DFT results

r2SCAN+rVV10 gives CaMg8Cu4 (I4/mmm) a computed E_gap of 0.00 eV.
PBEsol gives Ba2Pd9Sb3 (C2/c) a computed E_gap of 0.00 eV.
r²SCAN predicts that rubidium tetraperoxotantalate (I-42m) has a computed E_gap of 3.93 eV.
HSE06 predicts that Na2ZnSnO4 (Pc) has a computed E_gap of 3.47 eV.